DFT results

Crystal & Symmetry & Case & Method & Remark & Result \\
\hline
monoclinic Ca3HfZr2N6(100) surface & C2/m, #12 & 14.1 Å thick & HSE06 hybrid DFT & - & electron affinity 2.3 eV \\
monoclinic ordered Sn0.5Si0.1Ge0.4 & Cm, #8 & - & SevenNet-0 (machine-learned potential) & - & volume 29 Å³ per atom \\
monoclinic Zr3Pd4Ge2Si2 & C2/m, #12 & silicon-site antimony, site fraction 1/6 & PET-OMAD-S (machine-learned potential) & - & substitution energy 1.2 eV \\
orthorhombic Ti5Re2Mo & Pmm2, #25 & - & r2SCAN meta-GGA & - & density 9.210 g/cm³; mean distance to the nearest neighbour 2.684 Å; lattice constant a 3.123 Å; lattice constant b 6.263 Å; lattice constant c 6.523 Å; mean distance from Mo to its 8 nearest neighbours 2.707 Å \\
tetragonal In2S2Te & I41md, #109 & sulfur-site oxygen, site fraction 1/12 & SevenNet-l3i5+D3(BJ) (machine-learned potential) & - & substitution energy -1.2 eV \\
hexagonal Ti3Co2Cu3 & P-62m, #189 & - & DFT-LDA & - & density of states within about 0.4 eV of the Fermi level 0.733 states/eV per atom \\
triclinic ordered MoVS2.5Se1.5 & P1, #1 & molybdenum-site indium (next to 3 S and 3 Se), site fraction 1/4 & PBEsol+DMFT & - & largest lasting moment of a d shell in the paramagnet 0.614 μB; largest instantaneous moment of a d shell 1.881 μB \\
SrPS3 & P21/c & Se substituting for S (site 1 of 3), 1 in 24 & B3LYP & - & calculated widest gap near the Fermi level 4.589 eV; calculated gap between filled and empty levels 4.589 eV \\
tetragonal ordered MgIn0.8Ga0.2 & P4/mmm, #123 & - & r2SCAN meta-GGA & - & density of states within about 0.4 eV of the Fermi level 0.348 states/eV per atom \\
rhombohedral YHI2 & R3m, #160 & - & DFT-LDA & - & hole mass (harmonic mean over directions) 1.358 m_e \\
Nb8Ni3Pt & C2/m & - & r2SCAN meta-GGA & - & formation energy -0.2 eV per atom \\
tetragonal La2BiTe & I41/amd, #141 & - & HSE06 hybrid DFT & - & calculated band gap 0.0 eV \\
Pb6S5 & C2/m & - & DFT-LDA & - & density of states within about 0.4 eV of the Fermi level 0.213 states/eV per atom \\
baddeleyite-type ScOF(010) surface & - & 7.7 Å thick & DFT-LDA & doubtful: it includes the strain energy of another functional's geometry & surface energy 2.2 J/m² \\
cubic Mg3Gd(110) surface & Fm-3m, #225 & 5.1 Å thick & HSE06 hybrid DFT & not the ground state; doubtful: it includes the strain energy of another functional's geometry & surface energy 0.8 J/m² \\
monoclinic AuI & C2/m, #12 & neutral gold monovacancy (site 2 of 2), 32-site supercell, μ_I at the I-rich limit & r²SCAN+D3(BJ) & doubtful: it relaxed to a cell whose proportions differ from the given one's by over 8% & formation energy -0.3 eV \\
tetragonal ZrNi6Al & P4/mmm, #123 & nickel-site zinc (next to 4 Al and 8 Ni), site fraction 1/24 & HSE06 hybrid DFT & - & substitution energy -0.7 eV \\
tetragonal Mg2ZrPt3 & P4/mmm, #123 & zirconium-site hafnium, site fraction 1/4 & rVV10 & doubtful: it includes the strain energy of another functional's geometry & substitution energy -0.1 eV \\
D022 TaPd3 & - & palladium-site tin (site 2 of 2), site fraction 1/27 & DFT-LDA & doubtful: it includes the strain energy of another functional's geometry & substitution energy 1.3 eV \\
Li10N3Br & P-6m2 & neutral Xe interstitial, 28-atom cell, from the pure elements & HSE06 hybrid DFT & - & formation energy 3.9 eV \\
trigonal MgLaIr2Ge2 & P-3m1, #164 & lanthanum-site calcium, site fraction 1/6 & r2SCAN meta-GGA & - & substitution energy 0.9 eV \\
hexagonal Zr5Pt3 & P63/mcm, #193 & zirconium-site molybdenum (8-fold site), site fraction 1/20 & r2SCAN meta-GGA & - & density of states within about 0.4 eV of the Fermi level 0.878 states/eV per atom \\
Hf2Ta4Si3Ge & Amm2 & - & r2SCAN meta-GGA & - & bulk modulus 196 GPa \\
monoclinic La2Rh2Au & P2/m, #10 & - & rVV10 & - & density of states within about 0.4 eV of the Fermi level 0.632 states/eV per atom \\